DFT results

According to HSE, PbBa4SeI2 [P2/m] has a calculated smallest direct gap of 0.240 eV.

At the HSEsol level, cubic GeTe shows a calculated smallest direct gap of 0.370 eV.

At the rVV10 level, C12O12Ru4S4 [I-43m] (P = 1.5 GPa) (remark: doubtful) shows a hole eff. mass (directional harmonic avg.) of 4.639 mₑ.

According to r²SCAN, Zr3TiAs4 [P3m1] (at 7.5 GPa) has an average DOS within approximately ±0.2 eV of the Fermi level of 0.322 states/eV per atom.

At the r²SCAN level, Nb11W [Cmmm] shows a crystal density of 9.373 g/cc, a mean nearest-neighbour (NN) spacing of 2.829 angstrom, an a of 4.637 angstrom, a b of 14.02 angstrom, a c lattice constant of 6.572 angstrom and an average W-site bond length (8 nearest neighbors) of 2.822 angstrom.

According to GGA-PBEsol, Ni7Fe2Mn5 [P4/mmm] (+3.6% (001) biaxial strain) has an a of 3.029 angstrom, a c lattice constant of 18.37 angstrom, a crystal density of 7.858 g/cc, a mean nearest-neighbour (NN) spacing of 2.493 angstrom, a minimum distance from Fe to its nearest neighbors of 2.387 angstrom and a largest Fe–ligand distance in the first coordination shell of 3.029 angstrom.

According to r²SCAN, Ta4VCr5 [P4/mmm] has a formation enthalpy of 0.11 eV/atom.

At the GGA-PBEsol level, AuAgLi2As4 [P1] shows a crystal density of 6.567 g/cc, a mean nearest-neighbour (NN) spacing of 2.521 angstrom, an a of 5.635 angstrom, a b of 5.904 angstrom, a c lattice constant of 5.940 angstrom and a mean distance between the As site and its first-shell neighbors of 2.543 angstrom.

At the GGA-PBEsol level, Ag3TaSeTe3 [R3m] shows a modulus of rigidity (Hill average) of 21.03 GPa, an E_Hill of 56.09 GPa, an elastic stiffness constant C11 of 72.61 GPa, an elastic stiffness constant C12 of 30.45 GPa and an elastic stiffness constant C13 of 44.37 GPa.

According to rev-vdW-DF2, TlMoOCl4 [C2] (+2% [001] uniaxial strain) has an atomic volume of 23.9 Å³ per atom.

According to GGA-PBEsol, BaRhO6Cl [P312] (remark: doubtful) has a static relative permittivity of 21.6.

At the HSE level, Pd3Ag2 [P4/mmm] shows a calculated band-gap energy of 0.00 eV.